DFT results

According to r²SCAN, the As_In defect in ε-indium sulfide (1 in every 12 substituted) has a substitutional energy of 2.09 eV. According to GGA-PBEsol, the Cl_I defect in Fr2YInI6 (Fm-3m, No. 225) (1 in every 24 substituted) (remark: doubtful: this method may have relaxed the cell to another structure than the given one) has a substitutional energy of -0.78 eV. At the r2SCAN+D3(BJ)-ATM level, Cl substituting for S in vysotskite (PdS) (P42/m) (1 in 16) shows a substitutional energy of 0.43 eV. According to GGA-PBEsol, the Au_Ni defect (site 7 of 7) in IrNi7GeSi7 (Pm, No. 6) (1 in every 14 substituted) has a substitutional energy of 1.47 eV. According to r²SCAN, the Ni_Ir defect in Ti5TaIr2 (P-4m2, No. 115) (1 in every 8 substituted) has a substitutional energy of 1.81 eV. At the r²SCAN level, the Te_Se defect (next to 3 Cu and 1 Ti) in TiCu6GeSe8 (I-4m2, No. 119) (1 in every 16 substituted) shows a substitutional energy of 0.65 eV. According to r2SCAN+SOC, Si substituting for Ga in Ca3GaO (Pm-3m) (1 in 7) (remark: doubtful: it includes the strain energy of another functional's geometry) has a substitutional energy of -0.51 eV. At the HSE level, the Zn_Al defect in Y2Cu4AlGe3 (P-4m2, No. 115) (1 in every 4 substituted) shows a substitutional energy of 0.36 eV. According to MACE-MPA-0 (machine-learned potential), the Co_Ni defect (site 3 of 3) in LaY2Ni9 (C2/m, No. 12) (1 in every 27 substituted) has a substitutional energy of 0.40 eV. At the SOGGA11 level, the Au_Cu defect in CuAl7 (P4/mmm, No. 123) (1 in every 4 substituted) (remark: doubtful: it includes the strain energy of another functional's geometry) shows a substitutional energy of -0.53 eV. According to HSE, Na substituting for Ta in wolframite-type GaTaO4 (P2/c) (1 in 8) (remark: doubtful: it includes the strain energy of another functional's geometry) has a substitutional energy of 14.15 eV. At the TM level, the In_Cu defect (site 1 of 2) in luzonite Cu3AsS4 (1 in every 12 substituted) (remark: doubtful: it includes the strain energy of another functional's geometry) shows a substitutional energy of 0.24 eV. At the MACE-MPA-0 (machine-learned potential) level, the Sr_Ba defect in BaLaTe2 (R3m, No. 160) (1 in every 7 substituted) shows a substitutional energy of 0.23 eV. According to GGA-PBEsol, the Co_In defect in monoclinic indium germanate (1 in every 6 substituted) (remark: doubtful: the run may have ended in a false, metastable or unconverged electronic or spin state) has a substitutional energy of 2.97 eV. At the r²SCAN level, the Ti_Np defect in NaCl-type neptunium nitride (1 in every 16 substituted) (remark: doubtful) shows a substitutional energy of 0.16 eV. At the HSE level, Sb substituting for Nb (3-fold site) in Ba5Nb4O15 (P-3m1) (1 in 4) shows a substitutional energy of 5.73 eV. According to GGA-PBEsol, the Ti_Sc defect (site 2 of 3) in Sc3HfC2Sb2 (P3m1, No. 156) (1 in every 12 substituted) has a substitutional energy of 0.15 eV. At the vdW-DF2 level, the Tl_Al defect (4-fold site) in Sr2Ag4ZnAl3 (P-4m2, No. 115) (1 in every 12 substituted) (remark: doubtful: it includes the strain energy of another functional's geometry) shows a substitutional energy of 0.52 eV. At the HSE level, the Sc_Ta defect in TaRuNiCu (Pmmm, No. 47) (1 in every 8 substituted) (remark: doubtful: it includes the strain energy of another functional's geometry) shows a substitutional energy of -0.64 eV. According to HSE, the Sb_Sn defect in Zr6IrSn2 (P-62m, No. 189) (1 in every 6 substituted) has a substitutional energy of -0.72 eV. According to BEEF-vdW, the Cd_Tl defect in Pd2TlSe3 (P-3m1, No. 164) (1 in every 6 substituted) has a substitutional energy of 0.41 eV. According to SevenNet-0 (machine-learned potential), the Ru_Rh defect in CaRhGe2 (C2/m, No. 12) (1 in every 8 substituted) has a substitutional energy of 0.79 eV. According to PET-OMat-S (machine-learned potential), Pd substituting for Co (8-fold site) in MnCo3Ga4 (P4/mmm) (1 in 12) has a substitutional energy of -0.25 eV. According to r²SCAN, Li substituting for Si (site 1 of 3) in 6H-SiC (P63mc) (1 in 24) has a substitutional energy of 5.28 eV. At the GAM level, the Pb_Ge defect (next to 5 Ni and 4 Pt) in PtNi3Ge2 (P4mm, No. 99) (1 in every 8 substituted) (remark: doubtful: it includes the strain energy of another functional's geometry) shows a substitutional energy of 2.34 eV. At the PET-OMat-S (machine-learned potential) level, the Pb_Tl defect (site 1 of 2) in KNaTl2Br4 (P2/m, No. 10) (1 in every 8 substituted) shows a substitutional energy of 1.15 eV. According to HSE, a Rb dopant on a K site in KNaC2 (Pnma, No. 62) (site fraction 1/8) (remark: doubtful: it includes the strain energy of another functional's geometry) has a substitutional energy of 0.14 eV. At the MACE-MPA-0 (machine-learned potential) level, the Pd_Ta defect (7-fold site) in Ta3B4 (Immm, No. 71) (1 in every 15 substituted) shows a substitutional energy of 2.46 eV. At the GGA-PBEsol level, the Sc_Y defect in YPtP (P-6m2, No. 187) (1 in every 12 substituted) shows a substitutional energy of 0.58 eV. According to PET-OMAD-S (machine-learned potential), the Sn_In defect (next to 4 As) in In4AlN2As3 (Cm, No. 8) (1 in every 12 substituted) has a substitutional energy of 0.02 eV. According to MACE-MPA-0 (machine-learned potential), P substituting for C in TaMoCN (P-3m1) (1 in 8) has a substitutional energy of -0.08 eV. At the r2SCAN+rVV10 level, the Rh_Co defect in MoIr2Co (Cmcm, No. 63) (1 in every 8 substituted) shows a substitutional energy of -0.43 eV.